NiPtGeO₅ (space group #2) was studied in r²SCAN+U, where its enthalpy of formation equals -1.24 eV per atom.
InTi₂RuO₅ (space group #14) was studied in r²SCAN+U, where its calculated VBM–CBM gap equals 0.00 eV.
HgGa₂S₂ (space group #58) was studied in r²SCAN+rVV10, where its mean atomic volume equals 22.2 Å³/atom.
Within r²SCAN, SrMo₂O₅ (space group #51) is found to have an enthalpy of formation of -2.43 eV per atom.
Within r²SCAN, TiCo₂Be (space group #225) is found to have a mass per unit volume of 6.82 g/cm3, an E_hull (compound itself excluded from the hull) of -43 meV/atom, a cohesion energy of 4.83 eV per atom and a total DOS at the Fermi energy of 0.08 per eV per atom.
Within HSE06, spinel Ti₂SiN₄ is found to have a calculated VBM–CBM gap of 0.22 eV.
The (110) face of NaFe₂CrOF₈ (space group #62) was studied in r²SCAN+U, where its surface energy γ equals 0.65 J m-2.
ZnNbF₆ (space group #14) was studied in r²SCAN+rVV10, where its magnetization M equals 0.00 μB/atom.